When a neutral H atom interacting with a neutral Sn atom in vacuum (CM-frame energies, classical scattering off the repulsive wall of the lowest electronic state found) is calculated with scalar-relativistic MP2 (remark: not checked against measurements), the transport cross-section σ$_{tr}$ at E = 100 eV is 1.14 Å², the transport cross-section σ$_{tr}$ at E = 300 eV is 0.538 Å², the transport cross-section σ$_{tr}$ at E = 1000 eV is 0.200 Å² and the transport cross-section σ$_{tr}$ at E = 3000 eV is 0.0640 Å².

When a Ga atom (bonded to 5 O at 1.90 to 1.95 Å) in amorphous In-Ga-Zn oxide (In:Ga:Zn = 1:2:1) (defect-free, quenched sample 3) is calculated with r2SCAN (remark: such values missed their lab check; a learned potential made the glass), the ⁷¹Ga quadrupole coupling constant (C_Q) is 22.7 MHz and the quadrupolar asymmetry is 0.22.

We ran r2SCAN on the phosphorus interstitial ($\mathrm{P_{i}}$) in Ir (Fm$\bar{3}$m, no. 225) (most stable position, P coordination: 6 Ir, P source: P2(g)) (remark: not checked against measurements; the small cell strains the interstitial, raising its energy) and found that its solution energy without ZPE correction is 2.32 eV and its E$_{sol}$ (with ZPE) is 2.39 eV.

When the gas-phase reaction AlCl2(NMe2) → AlCl(NMe2) + Cl is calculated with a collision-limit estimate on PBE0-D3(BJ) (remark: not checked against measurements), the maximum possible log10 k∞ at 200 °C, k∞ in s⁻¹ is -36.0, the maximum possible log10 k∞ at 300 °C, k∞ in s⁻¹ is -26.7 and the maximum possible log10 k∞ at 400 °C, k∞ in s⁻¹ is -20.2.

Measurements on CoSi (P213) find a work function of 4.87 eV (polycrystal). We ran rev-vdW-DF2 on a (301) slab of CoSi (P2$_{1}$3, no. 198) (outer planes as cut: Co/Si/Si/Si2 at depths of 0.0/0.3/0.4/0.6 Å) (remark: not checked against measurements) and found that its WF is 4.8 eV.

When gaseous CoI2 (name: cobalt diiodide) is calculated with CCSD(T)//ωB97X-D3(BJ) (remark: not checked against measurements; a ground state's spin is unsure), the adiabatic ionisation potential (AIP) is 9.44 eV.

We ran harmonic transition-state theory on rev-vdW-DF2 on the surface reaction MoO(OH)(ads) → MoO$_{2}$(ads) + H(ads) on the Mo/N-terminated (001) plane of β-Mo$_{2}$N (remark: this method missed its lab check on barriers) and found that its log10 of the forward rate coefficient in s⁻¹ at 200 °C is 3.6, its log10 of the forward rate coefficient in s⁻¹ at 300 °C is 5.1, its log10 of the forward rate coefficient in s⁻¹ at 400 °C is 6.2 and its log10 k$_{b}$ (s⁻¹ per site, unit coverages) at 300 °C is -0.5.

We ran scalar-relativistic r2SCAN on a neutral Ne atom interacting with a neutral Y atom in vacuum (lowest-lying state found, unrestricted orbitals) and found that its net number of unpaired spins at a separation of 1.8 Å is 1 and its net number of unpaired spins at a separation of 2 Å is 1.

When the reaction CpH* → (Cp)* + H* on Si-terminated IrSi(011) (axes b < a < c) is calculated with harmonic transition-state theory on RPBE//rev-vdW-DF2, the log10 of the forward rate coefficient in s⁻¹ at 200 °C is 3.6, the log10 of the forward rate coefficient in s⁻¹ at 300 °C is 5.3, the log10 of the forward rate coefficient in s⁻¹ at 400 °C is 6.6, the log10 k$_{b}$ (s⁻¹ per site, unit coverages) at 300 °C is 6.7 and the log10 of the reactive sticking coefficient at 300 °C is -7.9.

We ran r2SCAN on an O atom (neighbours In at 2.12 Å (which has 6 O), In at 2.15 Å (4 O), In at 2.16 Å (5 O), In at 2.27 Å (6 O); 2.86 Å from the defect) at an O vacancy (charge +1; the missing O was bonded to 2 In and 1 Zn; nearest metals In at 2.0 Å, Zn at 2.1 Å, In at 2.2 Å, Ga at 3.5 Å and In at 3.5 Å) in amorphous multicomponent oxide with In, Ga and Zn cations in a mole ratio of 4:2:3 (remark: not checked against measurements; a learned potential made the glass; it may ionize in a larger cell; this form is never the stable one in HSE06) and found that its isotropic ¹⁷O hyperfine constant a$_{iso}$ is -57.4 MHz, its smallest-magnitude ¹⁷O A-tensor principal component is -51.3 MHz, its ¹⁷O hyperfine coupling A$_{yy}$ (intermediate-magnitude principal value) is -51.5 MHz and its ¹⁷O hyperfine tensor eigenvalue of greatest magnitude is -69.5 MHz.

We ran ωB97M-V/SMD//B3LYP-D4 with no outer waters on [Zn(C$_{4}$H$_{2}$O$_{4}$)(H$_{2}$O)$_{5}$] in water (octahedral, singlet, ligand bound by 1 carboxyl O; ligand, in any protonation state: maleate) and found that its Zn charge in Knizia's intrinsic atomic orbital scheme is 1.56 e, its intrinsic atomic orbital charge on the maleate ligand is -1.66 e, its IAO charge per coordinated H2O (avg.) is 0.02 e and its most positive IAO partial charge among the hydrogen atoms is 0.433 e.

When the gas-phase dissociative electron attachment e⁻ + RuCl2 → RuCl⁻ + Cl is calculated with B2GP-PLYP-D3(BJ)//ωB97X-D3(BJ) (remark: not checked against measurements), the thermochemical onset at 0 K is 2.52 eV.